YHOS in P21/m, (010) surface, 3.9 Å film
functional: DFT-PBEsol
electron affinity χ: 2.2 eV

B2 CsH(110) surface, 15.8 Å slab
functional: DFT-r2SCAN
remark: doubtful: the cell, or its vacuum, may be too small for this result
electron affinity χ: 0.4 eV

P1 S4 Sc1 in P-1, No. 2, two-dimensional crystal, 1 ML
functional: HSE06+D3
electron affinity χ: 4.1 eV

Al2GeTe in I-42d, (110) surface, 10.5 Å film
functional: DFT-r2SCAN
electron affinity χ: 4.3 eV

UB2O6, Zn substituting for B in a sheet, 1 in 6
functional: DFT-PBEsol
remark: doubtful
electron affinity χ: 7.6 eV

Fe2 Ge1 O5(001) surface in Cmcm, No. 63, 14.2 Å slab
functional: r²SCAN+rVV10
electron affinity χ: 6.4 eV

Mo2 Se1 Te3 in Cm, No. 8, two-dimensional crystal, 1 ML
functional: r²SCAN+rVV10
remark: doubtful
electron affinity χ: 4.1 eV

Ba1 O8 Sr1 W2(100) surface in I-4m2, No. 119, 7.8 Å slab
functional: DFT-r2SCAN
electron affinity χ: 2.4 eV

BaCoTe2O8 in C2/m, (100) surface, 12.7 Å film
functional: DFT-PBEsol
electron affinity χ: 4.9 eV

Ag2ZrCl6 in R-3, (0001) surface, 11.7 Å film
functional: DFT-PBEsol
electron affinity χ: 4.4 eV

As2 Ga3 P1(110) surface in C222_1, No. 20, 10.6 Å slab
functional: DFT-PBEsol
electron affinity χ: 4.1 eV

As1 Ga2 P1, thin film exposing the (110) face, ca. 10 Å thick, outermost arsenic exchanged for nitrogen
functional: DFT-HSE06
remark: doubtful: the cells may differ in a second way, such as a distortion that only some of them made, so their differences needn't come from the stated change
electron affinity χ: 4.1 eV

Au1 Cs1 F6(11-20) surface in R-3m, No. 166, 4.0 Å slab
functional: DFT-r2SCAN
electron affinity χ: 6.2 eV

Mg1 S1(101) surface in P4_2/mnm, No. 136, 10.5 Å slab
functional: DFT-PBEsol
electron affinity χ: 3.3 eV

MgZnSe2 in Pna21, (010) surface, 8.2 Å film
functional: DFT-HSE06
electron affinity χ: 3.2 eV

Co1 Mn1 O4 in C2/m, No. 12, two-dimensional crystal, 1 ML
functional: HSE06+D3(BJ)
remark: doubtful: this k-mesh is coarse for a metal
electron affinity χ: 6.8 eV